When MgF₂ (110) (P4₂/mnm)/Sc₂Si₂O₇ (010) (C2/m) is calculated with r2SCAN+rVV10 with HSE06 band edges, the valence offset (film less substrate) is -2.64 eV and the conduction offset (film less substrate) is 0.604 eV.

We ran r2SCAN+rVV10 on ScN (100) (Fm3̄m) on Zr₃GeO₈ (001) (I4̄2m) and found that its work of separation is 1.54 J/m², its shortest distance across is 2.04 Å and its interface dipole is -1.63 eV.

We ran r2SCAN+rVV10 on TiSi₂ (010) (Cmcm) on SnSe (100) (Pnma) (remark: this method failed a lab check: work of separation) and found that its work of separation is 1.37 J/m².

When InGaAs₂ (100) (P4̄m2) [zincblende (110)] on CdGeAs₂ (101) (I4̄2d), coincidence cell 2 is calculated with r2SCAN+rVV10, the work of separation is 0.676 J/m², the shortest distance across is 2.56 Å and the interface dipole is -0.103 eV.

When I4/mmm MoSi2(101) on C2/m Ga2O3(100) is calculated with r2SCAN+rVV10 (remark: this method failed a lab check: work of separation), the work of separation is 0.897 J/m².

We ran r2SCAN+rVV10 on Pm-3m KTaO3(110) on Amm2 KNbO3(010) and found that its work of separation is 2.67 J/m², its shortest distance across is 2.07 Å and its interface dipole is 0.152 eV.

We ran r²SCAN on YHfZr₇Al₃ (Amm2) and found that its formation energy is -0.3 eV per atom.

When Au (111) (Fm3̄m) on CuSe₂ (010) (Pnnm) is calculated with r2SCAN+rVV10, the work of separation is 0.924 J/m², the shortest distance across is 2.56 Å and the contact potential is 0.132 eV.

We ran r2SCAN+rVV10 on ZnO (101̄0) (P6₃mc) on HfO₂ (100) (Pca2₁), coincidence cell 2 and found that its work of separation is 1.45 J/m², its shortest distance across is 1.93 Å and its interface dipole is -0.845 eV.

We ran r2SCAN+rVV10 on MoSi₂ (001) (I4/mmm) on MnO (100) (Fm3̄m) (remark: this method failed a lab check: work of separation) and found that its work of separation is 2.19 J/m².

When K in Cu at 550 K is calculated with r²SCAN, the free energy of segregation to grain boundaries is -1.82 eV, the segregation energy at the deepest site is -1.99 eV and the volume added per dissolved atom is 16.7 Å³.

When LiCl (100) (Fm3̄m) on PbSe (110) (Fm3̄m) is calculated with r2SCAN+rVV10, the work of separation is 0.277 J/m², the shortest distance across is 2.85 Å and the interface dipole is 0.166 eV.